Simulation summary

compound  space group  case  method  remark  result
Si5GeN8  I-4  -  LDA  -  atomic volume 9.6 Å³ per atom
MoSTe  Cm  substitutional scandium on the molybdenum site (Sc(Mo)) (site 1 of 3), substitution level 1/9  PET-OMat-S+D3(BJ) (machine-learned potential)  -  ΔE_sub -1.03 eV
rhodium silicide (0 1 0) surface  P2_1/c  9.2 Å slab  PBE  -  WF 4.55 eV
YSc2AlN4  P2/m  neutral yttrium-on-scandium antisite defect (Y(Sc)) (site 1 of 2), 32 atoms per supercell, pure elements as reference  PBEsol  doubtful: the cell's symmetry or starting geometry may have kept it from a lower structure  formation energy E_f 1.30 eV